| formula | symmetry | system | theory | result |
|---|---|---|---|---|
| tetragonal O3 Y2 | P-421c, #114 | (001)-oriented surface, thickness t = 8.8 Å | PBEsol | mean distance to the nearest neighbour 2.086 Å; distance between the film's outermost nuclei 7.604 Å; shortest distance between two atoms 2.009 Å |
| trigonal C2 Ge5 Si1 | P3m1, #156 | (11-20)-oriented surface, thickness t = 3.6 Å | PBEsol | mean distance to the nearest neighbour 2.047 Å; distance between the film's outermost nuclei 2.948 Å; shortest distance between two atoms 1.846 Å |
| orthorhombic Nb1 O5 Ta1 | Pmn21, #31 | (100)-oriented surface, thickness t = 5.7 Å | LDA | mean distance to the nearest neighbour 1.869 Å; distance between the film's outermost nuclei 5.167 Å; shortest distance between two atoms 1.818 Å |
| barite-type KO4Cl | - | (001)-oriented surface, thickness t = 7.4 Å | PBE | mean distance to the nearest neighbour 1.698 Å; distance between the film's outermost nuclei 6.610 Å; shortest distance between two atoms 1.444 Å |
| orthorhombic BaF2 | Pnma, #62 | (001)-oriented surface, thickness t = 8.0 Å | PBE | mean distance to the nearest neighbour 2.575 Å; distance between the film's outermost nuclei 6.456 Å; shortest distance between two atoms 2.544 Å |
| AlBN2 | - | (11-20) film, about 7 Å thick, with Sb for the outermost N | PBE | mean distance to the nearest neighbour 1.687 Å; height between the outermost atoms 8.277 Å; distance from a replaced site to the nearest atom of the rest of the film 2.351 Å |
| TlTaS3 | Pnma | (010) surface, 7.1 Å film | PBE | mean distance to the nearest neighbour 2.417 Å; distance between the film's outermost nuclei 6.696 Å; shortest distance between two atoms 2.238 Å |
| rhombohedral Hf1 Sb2 Zn1 | R3m, #160 | (11-20)-oriented surface, thickness t = 6.8 Å | PBE | mean distance to the nearest neighbour 2.720 Å; distance between the film's outermost nuclei 5.118 Å; shortest distance between two atoms 2.618 Å |
| rock-salt YN | Fm-3m | (110) surface, 5.2 Å film | PBE | mean distance to the nearest neighbour 2.374 Å; distance between the film's outermost nuclei 3.287 Å; shortest distance between two atoms 2.359 Å |
| BaAgNiP2 | I-4m2 | (100) surface, 4.1 Å film | PBEsol | mean distance to the nearest neighbour 2.421 Å; distance between the film's outermost nuclei 4.584 Å; shortest distance between two atoms 2.192 Å |
| chalcopyrite AgGaSe2 | I-42d, #122 | (110)-oriented surface, thickness t = 4.3 Å | PBE | mean distance to the nearest neighbour 2.426 Å; distance between the film's outermost nuclei 3.323 Å; shortest distance between two atoms 2.380 Å |
| monoclinic Al3 Ga1 N4 | Cm, #8 | (010)-oriented surface, thickness t = 6.3 Å | PBE | mean distance to the nearest neighbour 1.839 Å; distance between the film's outermost nuclei 4.812 Å; shortest distance between two atoms 1.794 Å |
| PtAl | P4/mmm | (110) surface, 11.4 Å film | PBE | mean distance to the nearest neighbour 2.615 Å; distance between the film's outermost nuclei 9.159 Å; shortest distance between two atoms 2.578 Å |
| rhombohedral Ga1 In1 N1 Sb1 | R3m, #160 | (11-20)-oriented surface, thickness t = 3.9 Å | PBEsol | mean distance to the nearest neighbour 2.094 Å; distance between the film's outermost nuclei 3.159 Å; shortest distance between two atoms 1.851 Å |
| tetragonal Si2 Sn1 | I4/mmm, #139 | (110)-oriented surface, thickness t = 11.8 Å | PBEsol | mean distance to the nearest neighbour 2.631 Å; distance between the film's outermost nuclei 9.172 Å; shortest distance between two atoms 2.430 Å |
| Ca2Sn | Pnma | (001) surface, 14.4 Å film | PBE | mean distance to the nearest neighbour 3.213 Å; distance between the film's outermost nuclei 13.41 Å; shortest distance between two atoms 3.098 Å |